Calculated properties

Q: What does r2SCAN-D4/SMD//B3LYP-D4 give for H₃PO₄-assisted hydrolysis of the Si–O bond in Si(CH₃)₂F-OSiH₃ (a low-k organosilicate cluster model) in aqueous solution (3 further explicit waters, etchant at 1 mol/L, associative path) (remark: this method missed its lab check)?
A: The Gibbs free energy barrier at 25 °C (largest rise from the reactants or any preceding minimum) is 81.1 kJ/mol and the log10(k_Eyring/s⁻¹) per bond at 25 °C with 1 mol/L etchant is -1.4.

Task: estimate the r2SCAN-D4/SMD//B3LYP-D4 result for the aqueous cleavage of the Si-N bond of SiF3-NHSiH3 (a cluster model of silicon nitride) by H3PO4 (6 further explicit waters, etchant at 1 mol/L, an alternative to the lowest path found, associative path) (remark: this method missed its lab check; rough, as a constrained structure stands in for a saddle; ωB97M-V's Si-N barriers are far below those from measured etch rates).
Answer: Gibbs free energy barrier at 25 °C (largest rise from the reactants or any preceding minimum) 42.2 kJ/mol

Task: estimate the DLPNO-CCSD(T)/CBS//B3LYP-D4 plus ωB97M-V/SMD solvation result for the aqueous cleavage of the Si-H bond of SiF3-H by F⁻ with NH4⁺ (3 further explicit waters, etchant at 1 mol/L, its parts already together, an alternative to the lowest path found, associative path) (remark: this method missed its lab check; rough, as a constrained structure stands in for a saddle).
Answer: Gibbs free energy barrier at 25 °C (largest rise from the reactants or any preceding minimum) 80.7 kJ/mol

Task: estimate the DLPNO-CCSD(T)/CBS//B3LYP-D4 plus ωB97M-V/SMD solvation result for the aqueous cleavage of the Si-H bond of SiH2(CH3)-H (a cluster model of hydrogen-rich SiC or SiCO) by water (3 further explicit waters, in pure water, direct path with no adduct) (remark: this method missed its lab check).
Answer: Gibbs free energy barrier at 25 °C (largest rise from the reactants or any preceding minimum) 153.2 kJ/mol and base-10 logarithm of the per-bond Eyring rate (s⁻¹) in neat water at 25 °C -14.0

Task: estimate the ωB97M-V/C-PCM//B3LYP-D4 result for the aqueous-phase H₂O₂ oxidation of the Si-Si bond in a Si(OH)₃-Si(SiH₃)(GeH₃)₂ cluster representing SiGe (3 further explicit waters, etchant at 1 mol/L, multistep oxidation) (remark: this method missed its lab check).
Answer: Gibbs free energy barrier at 25 °C (largest rise from the reactants or any preceding minimum) 100.2 kJ/mol and log10(k_Eyring/s⁻¹) per bond at 25 °C with 1 mol/L etchant -4.8

Task: estimate the r2SCAN-D4/SMD//B3LYP-D4 result for the hydrolysis of the Si–O bond of Si(OH)₃-OH in aqueous solution (no further explicit waters, etchant at 1 mol/L, associative path) (remark: this method missed its lab check).
Answer: Gibbs free energy barrier at 25 °C (largest rise from the reactants or any preceding minimum) 130.5 kJ/mol and base-10 logarithm of the per-bond Eyring rate (s⁻¹) in neat water at 25 °C -10.1

Task: estimate the PBE0-D3(BJ)/SMD//B3LYP-D4 result for Si-C scission of SiF₃-CH₂NH₂ by F⁻ in water, modelling a low-k film before or after plasma exposure (3 further explicit waters, etchant at 1 mol/L, associative path) (remark: this method missed its lab check).
Answer: Gibbs free energy barrier at 25 °C (largest rise from the reactants or any preceding minimum) 120.0 kJ/mol and log10(k_Eyring/s⁻¹) per bond at 25 °C with 1 mol/L etchant -8.2

Task: estimate the ωB97M-V/SMD//B3LYP-D4 result for the aqueous-phase reaction of H2O with SiH₂(SiH₃)-SiH₃ (Si cluster model) that breaks the Si-Si bond (4 further explicit waters, in pure water, an alternative to the lowest path found, direct path with no adduct) (remark: this method missed its lab check).
Answer: Gibbs free energy barrier at 25 °C (largest rise from the reactants or any preceding minimum) 128.9 kJ/mol

Task: estimate the r2SCAN-D4/SMD//B3LYP-D4 result for the aqueous oxidation of the Si-H bond of SiH(CH3)2-H (a cluster model of hydrogen-rich SiC or SiCO) by H2O2 (3 further explicit waters, etchant at 1 mol/L, an alternative to the lowest path found, multistep oxidation) (remark: this method missed its lab check).
Answer: Gibbs free energy barrier at 25 °C (largest rise from the reactants or any preceding minimum) 144.1 kJ/mol

Task: estimate the r2SCAN-D4/SMD//B3LYP-D4 result for Hf-O bond scission in Hf(OSiH₃)₂(OH)-OSiH₃ (Hf silicate cluster model) by aqueous HF in the presence of H₃O⁺ (3 further explicit waters, etchant at 1 mol/L, its parts already together, a path on which the metal first binds the new group) (remark: this method missed its lab check; the metal has fewer neighbors than in many solids, so may react far more easily than its film; the metal may hold too few waters; ωB97M-V's barriers on metals are below measured ones; forms with a further bridge, which can be much lower, were left out).
Answer: Gibbs free energy barrier at 25 °C (largest rise from the reactants or any preceding minimum, including off-path minima) 33.1 kJ/mol and log10 of the reaction rate per bond in 1/s from the Eyring equation at 25 °C with the preassociated etchant complex at 1 M 7.0

Q: What does LC-ωPBE-D3(BJ)/SMD//B3LYP-D4 give for Ga-O bond scission in Ga(OH)₂(H₂O)-OSi(OH)₃ (Ga silicate cluster model) by aqueous HF in the presence of H₃O⁺ (3 further explicit waters, etchant at 1 mol/L, its parts already together, a path on which the metal first binds the new group) (remark: this method missed its lab check; the metal has fewer neighbors than in many solids, so may react far more easily than its film; the metal may hold too few waters; ωB97M-V's barriers on metals are below measured ones; forms with a further bridge, which can be much lower, were left out)?
A: The Gibbs free energy barrier at 25 °C (largest rise from the reactants or any preceding minimum) is 45.2 kJ/mol and the log10 of the reaction rate per bond in 1/s from the Eyring equation at 25 °C with the preassociated etchant complex at 1 M is 4.9.

Task: estimate the r2SCAN-D4/SMD//B3LYP-D4 result for wet-chemical scission of the organosilicate low-k model compound Si(OSiH₃)(OH)₂–CH₃ at its Si–C bond by OH⁻ plus N(CH₃)₄⁺ in aqueous medium (3 further explicit waters, etchant at 1 mol/L, its parts already together, associative path) (remark: this method missed its lab check; B3LYP-D4 and ωB97M-V disagree, so the saddle may be misplaced).
Answer: Gibbs free energy barrier at 25 °C (largest rise from the reactants or any preceding minimum) 133.6 kJ/mol and log10 of the reaction rate per bond in 1/s from the Eyring equation at 25 °C with the preassociated etchant complex at 1 M -10.6